formula & space group & system & method & remark & result \\
\hline
orthorhombic C1 N4 Si2 & Aea2 & Ag$_{C}$ center, using elemental reference phases for the atomic chemical potentials & HSE & not checked against measurements & defect formation energy at mid-gap 6.61 eV; stable charge state q at midgap E$_F$ -2 e; defect formation energy at the valence band maximum (q = +1) 6.07 eV; defect formation energy at the valence band maximum (q = 0) 7.51 eV; defect formation energy at the valence band maximum (q = -1) 9.59 eV; defect formation energy at the valence band maximum (q = -2) 12.39 eV \\
cubic Al1 Ga3 P4 & P-43m & Cu$_{Al}$ center, ordered compound, μ$_i$ set to the pure elements & rev-vdW-DF2 with HSE06 band edges & not checked against measurements & defect formation energy at mid-gap 1.91 eV; stable charge state q at midgap E$_F$ -2 e \\
zincblende GaSb & F-43m & K$_{Ga}$ center, using elemental reference phases for the atomic chemical potentials & rev-vdW-DF2 with HSE06 band edges & an unsure finite-size correction; not converged with the cell's size; not checked against measurements & defect formation energy at mid-gap 1.82 eV; stable charge state q at midgap E$_F$ -2 e \\
zinc-blende InSb & F-43m & Sr on In's site, with the pure elements as reservoirs & r²SCAN+rVV10 with HSE06 band edges & an unsure finite-size correction; not checked against measurements & defect formation energy at mid-gap 0.14 eV; stable charge state q at midgap E$_F$ -1 e \\